## interstitial O near the Al₂O₃/In₀.₅Ga₀.₅As(001) interface, the In₀.₅Ga₀.₅As being As-terminated, 0.0 Å into the amorphous Al2O3 from interface 1, the upper As-terminated (001) face of In0.5Ga0.5As against Al2O3, bonded to 2 Al + 1 Ga at charge 0, bonded to 2 Al at charge -2
r2SCAN meta-GGA results
remark: one site in one model; shallow levels aren't counted; the defect moves or rebonds away from this site
stable charge state across the In₀.₅Ga₀.₅As band gap: 0.00 e